r²SCAN+D3(BJ) run on WSTe(001) (F-43m), 10.2 Å thick film finished: computed band gap = 0.00 eV